Simulation summary

We ran ωB97M-V//r²SCAN+rVV10 on the reaction Ru(tmm)(CO)3 → Ru(tmm)(CO)2* + CO (Ru(tmm)(CO)3 = tricarbonyl(trimethylenemethane)ruthenium) on H/Si(110) (1 H on each first-layer Si) (in-plane cell area 1.25 nm²) (remark: not checked against measurements) and found that its reaction energy from the separated reactants to the adsorbed products is 0.25 eV, its reaction energy to the fully separated products, referenced to the separated reactants is 0.40 eV and its E_des of the gaseous product is 0.15 eV.
We ran transition-state theory on optB88-vdW//r²SCAN+rVV10 on the reaction O-[C3H9Si]* + TiI4 → O-TiI3* + [C3H9Si]I at a full inhibitor layer of (dimethylamino)trimethylsilane (bound by SiMe3(NMe2) + H* → SiC3H9* + C2H7N; 2.8 per nm²) on a-SiO2 with a surface OH coverage of 4.1 per nm² (in-plane cell area 1.45 nm², pressure of the gas 10 Pa) (remark: not checked against measurements; one patch of a glass that a learned potential made; the slab has a lower form; with estimated vibrations) and found that its log10 of the net rate per site in s⁻¹ at 250 °C, ignoring competing reactions is -19.1, its log10 of the net rate per site in s⁻¹ at 400 °C, ignoring competing reactions is -15.3 and its log10 of the net rate per site in s⁻¹ at 550 °C, ignoring competing reactions is -12.9.
When (1-ethyl-1,4-cyclohexadiene)(ethylbenzene)ruthenium adsorbed on TiN(111) + 1 ML O (next-layer N sites) + 1/3 ML H (on O) (in-plane cell area 0.93 nm²) is calculated with transition-state theory on rev-vdW-DF2//r²SCAN+rVV10 (remark: not checked against measurements; crowded by its periodic images), the Arrhenius activation energy for molecular desorption (250 °C) is 1.11 eV, the log10[k_des,mol (s⁻¹)] at 150 °C is 5.3, the log10[k_des,mol (s⁻¹)] at 250 °C is 7.9, the log10[k_des,mol (s⁻¹)] at 350 °C is 9.6 and the log10[k_des,mol (s⁻¹)] at 450 °C is 10.8.
We ran ωB97M-V//r²SCAN+rVV10 on the reaction MoO2Br* + H2 → MoHOBr(OH)* on amorphous HfO2 at 6.7 OH per nm² with surface O-MoO2Br* formed via O-H* + MoO2Br2 → O-MoO2Br* + HBr (in-plane cell area 1.19 nm²) (remark: not checked against measurements; one patch of a glass that a learned potential made) and found that its reaction barrier from the adsorbed state is 1.55 eV, its transition-state energy referenced to the reactants at infinite separation is 1.40 eV and its reaction energy from the separated reactants to the adsorbed products is 0.31 eV.
We ran r²SCAN+rVV10 on MoO2Cl2 adsorbed on a full inhibitor layer of pyridine (bound by pyridine → C5H4N* + ½ H2; 4.2 per nm²) on bare Pt(111) (1.67 nm² cell) (remark: the adsorbed precursor is ionized, so this holds only at about one per cell) and found that its minimum O(molecule)–H(inhibitor) distance is 2.26 angstrom, its Δz of the precursor's Mo from the undisturbed layer's top heavy atom, positive above it is 2.0 angstrom and its net QTAIM (Bader) charge of the adsorbed species is -0.62 e.
We ran rev-vdW-DF2//r²SCAN+rVV10 on the reaction HfCl4 → HfCl3* + Cl* at a full inhibitor layer of (dimethylamino)dimethyl(3,3,3-trifluoropropyl)silane (bound by SiMe2(C2H4CF3)(NMe2) → SiC6H13NF3* + CH3*; 1.3 per nm²), less one molecule per cell, on pristine W(110) (in-plane cell area 1.48 nm²) (remark: not checked against measurements) and found that its transition-state energy referenced to the reactants at infinite separation is -2.38 eV, its reaction barrier from the adsorbed state is 0.20 eV, its TS energy on the inhibited surface relative to that on the uninhibited surface, each at its best site is 0.23 eV and its reaction energy from the separated reactants to the adsorbed products is -2.69 eV.
We ran r²SCAN+rVV10 on the reaction [C6H6N]* + Ru(acac)2(CO)2 → acac* + [C6H6N]Ru(acac)(CO)2 (Ru(acac)2(CO)2 = bis(acetylacetonato)dicarbonylruthenium) at a full inhibitor layer of aniline (bound by aniline → C6H6N* + ½ H2; 5.4 per nm²), less one molecule per cell, on pristine Cu(111) (in-plane cell area 1.48 nm²) (remark: not checked against measurements; a surface atom is drawn up, over an unknown barrier; an inhibitor lifts off the surface, over an unknown barrier; from a constrained structure, not a true saddle) and found that its transition-state energy referenced to the reactants at infinite separation is 2.65 eV and its reaction barrier from the adsorbed state is 3.22 eV.
When (cyclopentadienyl)trimethoxohafnium adsorbed on bare TaN(100), cubic phase, distorted (in-plane cell area 1.54 nm², pressure of the gas 10 Pa) is calculated with transition-state theory on rev-vdW-DF2//r²SCAN+rVV10 (remark: not checked against measurements; a structure isn't fully relaxed; its electronic state is in doubt; the ideal slab's distortion is peculiar to this cell), the common logarithm of the fraction of sites occupied by the intact molecule at equilibrium at 250 °C, disregarding reactions is 0.0.
We ran transition-state theory on HSE06-D3(BJ)//r²SCAN+rVV10 on the reaction MoOCl3* + H2 → MoHCl3(OH)* on amorphous Ta2O5 at 4.7 OH per nm² with surface O-MoOCl3* formed via O-H* + MoOCl4 → O-MoOCl3* + HCl (in-plane cell area 1.27 nm², pressure of the gas 10 Pa) (remark: not checked against measurements; one patch of a glass that a learned potential made; the precursor's own reaction is doubtful; the product can fall back, so it assumes a further step that takes 1 s; the slab has a lower form; with estimated vibrations) and found that its log10 of the net rate per site in s⁻¹ at 150 °C, ignoring competing reactions is -21.3, its log10 of the net rate per site in s⁻¹ at 250 °C, ignoring competing reactions is -16.8, its log10 of the net rate per site in s⁻¹ at 350 °C, ignoring competing reactions is -15.4 and its log10 of the net rate per site in s⁻¹ at 450 °C, ignoring competing reactions is -14.9.
We ran optB88-vdW//r²SCAN+rVV10 on the reaction MoO2Cl2 → MoO2Cl* + Cl* at a full inhibitor layer of (dimethylamino)dimethyl(3,3,3-trifluoropropyl)silane (bound by SiMe2(C2H4CF3)(NMe2) → SiC7H15NF3* + ½ H2; 2.0 per nm²) on pristine Mo(110) (in-plane cell area 1.54 nm²) (remark: not checked against measurements; other bonds change too; the inhibitors move aside, over an unknown barrier) and found that its reaction energy from the separated reactants to the adsorbed products is -4.63 eV.
We ran transition-state theory on HSE06-D3(BJ)//r²SCAN+rVV10 on the reaction O-H* + AsH3 → O-AsH2* + H2 (with that O pulled off the surface in the product's settled form, so that the unit has no bond to the surface) on a-Al2O3 with a surface OH coverage of 7.2 per nm² (in-plane cell area 1.11 nm², pressure of the gas 10 Pa) (remark: r2SCAN+rVV10 missed its lab check on sticking probabilities; a lower path may exist; a product has no bond to the surface, and might desorb; includes a surface proton's move; one patch of a glass that a learned potential made; the slab has a lower form) and found that its log10 of the net rate per site in s⁻¹ at 150 °C, ignoring competing reactions is -18.0, its log10 of the net rate per site in s⁻¹ at 250 °C, ignoring competing reactions is -14.5, its log10 of the net rate per site in s⁻¹ at 350 °C, ignoring competing reactions is -12.1 and its log10 of the net rate per site in s⁻¹ at 450 °C, ignoring competing reactions is -10.4.
When the reaction Ru(acac)2(CO)2 → Ru(acac)2(CO)* + CO* (Ru(acac)2(CO)2 = bis(acetylacetonato)dicarbonylruthenium) on pristine Co(0001) (in-plane cell area 1.47 nm²) is calculated with RPBE//r²SCAN+rVV10 (remark: not checked against measurements), the reaction energy from the separated reactants to the adsorbed products is 0.56 eV.